Computed values

alpha-quartz silicon(IV) oxide, Zr on the Si site complexed with Li at an interstitial site ($\mathrm{Zr_{Si}}$–$\mathrm{Li_{i}}$), net charge +1 e
functional: r²SCAN
Bader charge of O (mean over 2 atoms 1.4 Å from the defect's centre): -1.48 e
Bader charge of Si (mean over 2 atoms 2.8 Å from the defect's centre): 3.22 e
Bader charge of O (one atom 2.9 Å from the defect's centre): -1.43 e
Bader charge of O (one atom 3.0 Å from the defect's centre): -1.43 e
Bader charge of O (mean over 2 atoms 3.2 Å from the defect's centre): -1.63 e
Bader charge of O (mean over 2 atoms 3.6 Å from the defect's centre): -1.62 e